Computed values

metanatrolite (Na$_2$Al$_2$Si$_3$O$_{10}$) (No. 5) by r2SCAN => computed band gap 5.3 eV
trigonal H$_3$BO$_3$ (No. 145) by HSE06 => computed band gap 8.2 eV
Sn4Bi (P21/c) by HSE06 => computed band gap 0.0 eV
monoclinic K$_2$TlPdF$_6$ (No. 12) by HSE06 => computed band gap 2.1 eV
Sr3Pd2Ga2 (Pbcm) by r2SCAN => computed band gap 0.0 eV
Na2RuH6 (Cmcm) by r2SCAN => computed band gap 0.8 eV
monoclinic AgZn$_4$Ga (No. 15) by r2SCAN => computed band gap 0.0 eV
orthorhombic La$_2$ScHfPt$_2$ (No. 72) by r2SCAN => computed band gap 0.0 eV
4H-ZnSe (No. 186) by HSE06 => computed band gap 2.4 eV [experiment: ZnSe (F-43m): band gap 2.8 eV (0 K)]
tetragonal SrLa$_2$Te$_4$ (No. 122) by r2SCAN+rVV10 => computed band gap 1.6 eV
triclinic NH$_4$Sb(PO$_4$)F·H$_2$O (No. 2) by HSE06 => computed band gap 5.4 eV
Li2PaBr6 (P-31c) by HSE06 => computed band gap 3.3 eV
Cs(NH3)NH2 (Pnma) by GW (G0W0@r2SCAN) => computed band gap 5.3 eV
FeNi15Cu4 (P4/mmm) by r2SCAN => computed band gap 0.0 eV
monoclinic C$_2$H$_{10}$As$_2$N$_2$O$_4$ (No. 15) by HSE06 => computed band gap 4.8 eV
LaMgAu4Al2 (R-3m) by r2SCAN => computed band gap 0.0 eV
orthorhombic EuNbO$_3$ (No. 74) by HSE06 => computed band gap 0.0 eV
FrS2AtO8 (C2/m) by HSE06 => computed band gap 3.9 eV
monoclinic Rb$_3$KCu$_2$Sb$_2$ (No. 6) by r2SCAN+rVV10 => computed band gap 1.4 eV
triclinic NiSc$_6$Br$_{10}$ (No. 2) by HSE06 => computed band gap 1.1 eV
orthorhombic KBaVO$_4$ (No. 62) by HSE06 => computed band gap 5.6 eV
Sr2O(CN2) (R-3m) by HSE06 => computed band gap 4.9 eV
cubic TiVCoAl (No. 216) by r2SCAN => computed band gap 0.7 eV
cubic KBa$_4$U$_3$O$_{12}$ (No. 229) by r2SCAN+U => computed band gap 2.5 eV